tetragonal DyRu2P2 in I4/mmm
functional: r2SCAN meta-GGA
average interband dielectric loss factor ε″ over the 800–2500 nm band: 22

RuIr3Ga4 in Pmmm
functional: r2SCAN meta-GGA
average interband dielectric loss factor ε″ over the 800–2500 nm band: 15

InTa2Se4 in Imm2
functional: r2SCAN+rVV10
average interband dielectric loss factor ε″ over the 800–2500 nm band: 4.8

HfNiB4 in Pbam
functional: r2SCAN meta-GGA
average interband dielectric loss factor ε″ over the 800–2500 nm band: 33

orthorhombic Ti3Mn in Immm
functional: r2SCAN meta-GGA
average interband dielectric loss factor ε″ over the 800–2500 nm band: 32

orthorhombic Sr2AuO3 in Immm
functional: r2SCAN meta-GGA
average interband dielectric loss factor ε″ over the 800–2500 nm band: 0.00

monoclinic IrPt3Si4 in Pm
functional: r2SCAN meta-GGA
average interband dielectric loss factor ε″ over the 800–2500 nm band: 9.1

orthorhombic TaCo in Pnma
functional: r2SCAN meta-GGA
average interband dielectric loss factor ε″ over the 800–2500 nm band: 39